We ran r²SCAN on Cl on O's site in amorphous Ga-Zn oxide (Ga:Zn = 5:1) (at an O site originally bonded to Ga at 1.85 Å, Ga at 1.85 Å, Ga at 1.89 Å) (remark: a learned potential made the glass; not checked against measurements; one site in one model; a lower form of another sort isn't counted) and found that its Fermi level, counted upwards from the conduction band minimum, at which the ion takes two electrons and parts into a neutral O vacancy and a distant ion (charge +1) is -0.33 eV. We ran HSE06 + one-dimensional multiphonon theory on an interstitial Ni atom in α-aluminum oxide (R-3c, No. 167) (net spin 1 μB at charge -1 and 0 μB at charge -2) (remark: one charge is never the lowest (negative U); one vibration describes it poorly; such values missed their lab check badly, and real capture can be far faster) and found that its direct multiphonon electron capture cross-section at 300 K, charge state -1 is 5.1e-17 cm², its direct multiphonon electron capture cross-section at 150 K, charge state -1 is 2.7e-18 cm², its direct multiphonon electron capture cross-section at 450 K, charge state -1 is 2.2e-16 cm², its direct multiphonon rate coefficient for electron capture at T = 300 K into the defect with initial charge q = -1 is 9.5e-10 cm³/s and its E_a of the electron capture cross section around 300 K, defect initially in charge state -1 is 0.10 eV.